First-principles data

With r2SCAN on HSE06 geometries, we obtain for a Zr-for-Al substitution neighboring a Ge-for-Al substitution in corundum (Al2O3) (charge +1, spin 1/2, about C3 symmetry, nucleus: Al with 6 O at 1.82 to 2.06 Å, 2.92 Å from the atom with the most spin, mean of 3 alike) (remark: this charge is never the stable one) a ²⁷Al quadrupolar coupling constant of -3.68 MHz and a ∫(ρ↑ − ρ↓) dV over the atom's Voronoi cell of -0.001 electrons.
Calculations on a Mg-for-Al substitution neighboring a Be-for-Al substitution in AlN (charge 0, spin 1, about C1 symmetry, nucleus: Al with 4 N at 1.87 to 1.92 Å, 3.79 Å from the atom with the most spin) with r2SCAN on HSE06 geometries yield a ²⁷Al quadrupolar coupling constant of 4.85 MHz and a ∫(ρ↑ − ρ↓) dV over the atom's Voronoi cell of -0.001 electrons.